Calculated properties

compound, symmetry, theory, result
Ba₃PON₃, "P2₁3, no. 198", r2SCAN, calculated density 5.72 g/cm³; energy relative to competing phases 61 meV per atom; energy of cohesion 4.80 eV atom⁻¹
LaSmO2I2, Pmma, r2SCAN, calculated density 5.95 g/cm³; energy relative to competing phases 5 meV per atom